Calculated properties

[rVV10] Mo₂SSe₂Te [R3m]: K_0 = 50 GPa
[DFT-PBEsol] hafnium zirconium oxide (Hf₃ZrO₈) [P4̄m2], under biaxial strain of -1.5% in the (100) plane (remark: without LO-TO splitting): ω_max(Γ) = 670 cm⁻¹
[DFT-HSE06] YMoN3 [Pmc21] (remark: without LO-TO splitting): ω_max(Γ) = 966 cm⁻¹
[DFT-r2SCAN] Cs₂Cd₂SPo₂ [C2/m], uniaxial strain ε = +2% along [001] (remark: without LO-TO splitting): ω_max(Γ) = 312 cm⁻¹
[r²SCAN+D3(BJ)-ATM+SOC] CuRhS2 [R-3m]: volume = 18.0 Å^3/atom
[DFT-r2SCAN] LaGaAl [Amm2]: N(E) within ~0.4 eV of E_F = 0.545 states/eV per atom, directionally averaged bare plasma frequency = 3.773 eV, ⟨ρλ⟩ (orientational average) = 18.30 10⁻¹⁶ Ω m²
[PET-MAD-S 1.6 (machine-learned potential)] Zr-Zn-In compound ZrZnIn [P6₃/mmc]: maximum phonon frequency at Γ (simulation cell) = 218.2 cm⁻¹
[DFT-r2SCAN] barium rhodium boride (BaRh₃B₂) [P6/mmm]: cell length a = 5.743 angstrom, c-axis length = 2.958 angstrom, mass per unit volume = 9.192 g/cm3, mean nearest-neighbour distance = 2.344 angstrom, shortest bond length from Rh to its first coordination sphere = 2.222 angstrom, first-shell Rh bond distance (max.) = 2.222 angstrom
[DFT-HSE06] CaSrMgMoO₆ [F4̄3m]: frequency of the lowest Γ-point optical mode (negative values denote imaginary frequencies) = -177.3 cm⁻¹
[DFT-PBEsol] cesium palladium sulfide (Cs₂PdS₂) [Immm]: isotropic aggregate V_S = 1.714 km s⁻¹, Debye temperature Θ_D from the average sound velocity = 188.0 K
[PET-MAD-S 1.6 (machine-learned potential)] Hf₂ZrSeS₅ [Cm]: formation enthalpy = -1.73 eV per atom
[DFT-r2SCAN] CeCuOSe [P4/nmm]: net magnetic moment μ = 0.25 Bohr magnetons per atom
[DFT (LDA)] Y2MoAl3 [R-3m]: N(E) within ~0.2 eV of E_F = 0.789 states/eV per atom
[BEEF-vdW] Ti-Nb compound Ti₂Nb [I4/mmm]: N(E) within ~0.2 eV of E_F = 1.752 states/eV per atom, mean carrier speed at the Fermi energy = 2.682 10⁵ m/s, directionally averaged bare plasma frequency = 4.910 eV, Drude ħω_p (ab-plane component) = 4.816 eV, unscreened plasma frequency along c = 5.093 eV, ⟨ρλ⟩ (orientational average) = 6.814 10⁻¹⁶ Ω m²
[DFT-r2SCAN] GeGa2O4 [Ama2], -1% biaxial strain in the (010) plane: frequency of the lowest Γ-point optical mode (negative values denote imaginary frequencies) = 32.01 cm⁻¹, mean clamped-ion dielectric constant = 3.565, mean long-wavelength refractive index = 1.888
[PET-OMat-S+D3(BJ) (machine-learned potential)] Cu₂SiS₂Te [Imm2] (remark: without LO-TO splitting): ω_max(Γ) = 518 cm⁻¹
[SCAN+rVV10] Ga₄SiGe₃O₁₄ [R3̄m] (remark: doubtful: it includes the strain energy of another functional's geometry): formation enthalpy = -1.97 eV per atom
[DFT-PBEsol] Mo₄Si₂CN [P3̄m1]: formation enthalpy = -0.23 eV per atom
[DFT-PBEsol] sodium gold cobalt oxide (Na₂AuCoO₄) [Pm]: computed energy gap = 0.53 eV
[MACE-MPA-0 (machine-learned potential)] LaPtSbO6 [P312]: frequency of the lowest Γ-point optical mode (negative values denote imaginary frequencies) = 104.5 cm⁻¹
[DFT-HSE06] CuAuHgSiSe4 [I-4]: formation enthalpy = -0.31 eV per atom
[DFT-HSE06] V-Ir-Ga compound V₂Ir₃Ga [P4/mmm]: K_0 = 287 GPa
[DFT-PBEsol] Cd₇S₄Se₃ [R3m]: m_e* = 0.08 m₀
[DFT-HSE06] cadmium lead iodide (CdPb₂I₆) [C2/m]: computed smallest valence-to-conduction band gap at the same k-point = 3.205 eV